interstitial hydrogen near the interface between SiO$_{2}$ and Si(110), 0.3 Å into Si, measured from interface 1, 1 Si bonds (q = +1), 1 Si bonds (q = -1) / HISS (remark: one site in one model; the same calculation in HSE06 missed its lab check) / trap energy E$_{T}$ − E$_{V}$ for the +1/-1 transition, referenced to the Si valence band: 1.20 eV